Computed values

Formula, Case, Theory, Remark, "Energy change from the stoichiometric interface (relative to H2 at 0 K, uncorrected) [eV per H added]"
a shorted capacitor of polar (Pca21) Hf0.5Zr0.5O2 (111) between Ru(0001) electrodes, "6 cation planes thick, ordered alloy, hcp Ru strained to fit the film, abrupt single-domain model, polarization counted from cubic fluorite, with 1/2 H added for each outermost cation at its top interface, polarized toward the top interface", LDA on r2SCAN+rVV10 geometries, not checked against measurements; includes any change in the interface's reconstruction, -0.75